Calculated properties

compound; case; functional; remark; zero-point correction to the co-adsorption energy of both molecules before reaction [eV]
α-cristobalite SiO2(101) with 4.9 single silanols per nm²; "etch step (*O)2SiF2 + HCl(g) + NH3(g) → (*O)SiClF2 + *OH + NH3(g) (HCl breaking the Si-O back bond, with NH3 as the proton's relay; once the site has reacted with 1 HF), 1.63 nm² cell"; r2SCAN+rVV10; a proton is already shared or passed in the adsorbed state; 0.29